Calculated properties

Crystal, System, Method, Remark, "Infrared intensity (per cell, field normal to the surface) [km/mol]"
otherwise H-covered Si(001)-2×1, "band of the bend of GeH bonded to Cl and two Si (the lower in wavenumber of 2 such; one mode per cell) at the reacting site before the step Cl* + H* → HCl(g) (with one atom from each of two neighbouring top atoms that aren't dimerised (GeH-Cl and GeH-H); each site atom also has an outer H), 2.4 nm² cell", r2SCAN+rVV10, "not checked against measurements; this method's intensities are noisy on Si and Ge, and weak ones by twofold or more", 0.0
hydroxyl-terminated α-Al2O3(0001) (15.3 μ-OH/nm²), "band of the bend of CH bonded to two C (mixed with the skeletal bend at CH bonded to two C and Hf; the 4th highest in wavenumber of 7 such; one mode per cell) at the reacting site after the step O-H* + Hf(MeCp)2Me(OMe) → O-Hf(MeCp)2(OMe)* + CH4, 1.4 nm² cell", r2SCAN+rVV10, not checked against measurements; the product may have lower forms, 0.1
"SiO2(101) (α-cristobalite, 4.9 single silanols/nm²)", "band of the bend of OH bonded to Mo (one mode per cell) at the reacting site after the step O-MoCl4* + H2O + H2O → O-MoCl3(OH)* + HCl + H2O (earlier: MoCl5 binds at O-H and loses Cl as HCl), 1.6 nm² cell", r2SCAN+rVV10, not checked against measurements; the product may have lower forms, 32
(0001) face of beta-Si3N4 carrying 6.0 NH2 sites and 6.0 NH sites per nm², "band of the symmetric N-H stretch of NH2 bonded to Si (one mode per cell) at the reacting site before the step N-MoF5* + N2H4 → N-MoF4(NHNH2)* + HF (earlier: MoF6 binds at N-H and loses F as HF; one surface proton had also moved), 1.5 nm² cell", PBEsol, not checked against measurements, 3.3